Simulation summary

Formula; Space group; Case; Theory; Result
Ba2PtAuAl4 intermetallic; Amm2; (010) facet, 10.7 Å film; r2SCAN meta-GGA; average DOS within approximately ±0.2 eV of the Fermi level 0.530 states/eV per atom
(110)-oriented Heusler HfPd2Al surface; -; 6.7 Å film; r2SCAN meta-GGA; surface energy 1.57 J/m^2
Pt2Ni8Ga intermetallic; C2/m; (100) facet, 12.3 Å film; HSE06 hybrid DFT; "average DOS within approximately ±0.2 eV of the Fermi level 0.214 states/eV per atom; spin polarisation near the Fermi level -1.30 %; largest single-site spin moment (m_max) 1.140 μB"
nickel copper tin antimonide Ni6Cu3Sn2Sb; P-3m1; (10-10) facet, 10.8 Å film; HSE06 hybrid DFT; average DOS within approximately ±0.2 eV of the Fermi level 0.411 states/eV per atom
(100)-oriented Ba2CdAsBi surface; Cmc21; 9.4 Å film; r2SCAN meta-GGA; surface energy 0.64 J/m^2
Ag3Cu2; P4/nmm; (101) surface, 5.6 Å film; MACE-MPA-0 (machine-learned potential); surface energy 0.93 J/m^2
ZrSnSSe3; Pm; -; SevenNet-0+D3(BJ) (machine-learned potential); "Hill-averaged shear modulus G_H 15.40 GPa; Young's modulus (Voigt–Reuss–Hill average) 39.57 GPa; Poisson's ratio ν_H in the Hill approximation 0.285"
Mo2Ru3Ni intermetallic; P-6m2; (11-20) facet, 8.2 Å film; DFT (PBEsol); calculated VBM–CBM gap 0.00 eV